First-principles data

Formula	Symmetry	System	Functional	Remark	Result	experiment
tetragonal CaLa5Sn2	I4/mmm	-	GGA-PBEsol	-	logarithmic average phonon frequency ω_log 8.3 meV; clean-limit London penetration depth 81 nm; superconducting coherence length in the clean limit 73 nm; spread of SC gap Δ(k) over the FS 35 %; λ⟨ω²⟩ 68 meV²	-
monoclinic uranyl metavanadate	C2/m	-	r2SCAN+rVV10	without LO-TO splitting	highest optical phonon frequency at Γ 981 cm⁻¹	-
rhombohedral ordered ScCr2In0.5Ga0.5	R-3m	-	r2SCAN+rVV10	-	E_f -0.25 eV atom⁻¹	-
hexagonal Sc5Tl3	P6_3/mcm	-	GGA-PBEsol	-	calculated density 7.48 g/cm3; D(E_F) 1.24 per eV per atom	-
orthorhombic LuNiGe2	Cmcm	-	r²SCAN	-	net magnetic moment μ 0.00 μB/atom	-
K2BC3N3	Fdd2	-	r2SCAN+rVV10	-	wavenumber of the softest optical phonon 58 cm⁻¹; top of the phonon spectrum at Γ with the LO–TO correction applied 2159 cm⁻¹; summed width of the hyperbolic frequency windows 169 cm⁻¹; wavenumber of the lowest infrared-active vibration 91 cm⁻¹	-
orthorhombic Nb8Pd	Fmmm	wavelength: 633, thickness: 10	r2SCAN+rVV10, from the optical spectrum	-	ω_p,intra 6.40 eV	-
BiTaO4	P2/c	-	r2SCAN+rVV10	-	theoretical energy gap 3.14 eV	BiTaO4 (phase not stated): band gap = 2.7 eV
LiThGeAs	P4/nmm	-	r²SCAN	-	E_f -0.98 eV atom⁻¹	-
trigonal Al2Ge2Te5	P-3m1	-	r2SCAN+rVV10	-	E_f -0.27 eV atom⁻¹	-
SrPd9Sn2P3	P63/mmc	-	r²SCAN	-	net magnetic moment μ 0.00 μB/atom	-
monoclinic CsLa5Te8	C2/m	-	r2SCAN+rVV10	-	E_f -1.76 eV atom⁻¹	-
monoclinic Rh7Bi4S4	C2/m	-	r²SCAN	-	net transport spin polarization along the majority-spin direction 0.0 %; smallest principal plasma frequency 1.89 eV; maximum plasma frequency over all directions 2.41 eV; ρ_0λ 29.0 10⁻¹⁶ Ω m²; ρλ along the best axis 24.2 10⁻¹⁶ Ω m²; ρλ along the worst axis 34.6 10⁻¹⁶ Ω m²	-
orthorhombic LiBeSb	Pnma	-	r²SCAN	-	high-frequency dielectric constant ε_∞ 11.50	-
K4OBr2	C2/m	-	PET-MAD, quasi-harmonic to first order, on a structure that the potential relaxed and DFT didn't	-	MLIP-predicted CLTE at T = 300 K, averaged over the three axes 43.7 ppm/K; Grüneisen parameter γ at 300 K (MLIP) 1.42; thermal pressure coefficient αK_T at 300 K (MLIP) 1.92 MPa/K	-
tetragonal Tl2HgBr4	P4/mmm	-	r2SCAN+rVV10	-	static dielectric constant κ 31.5	-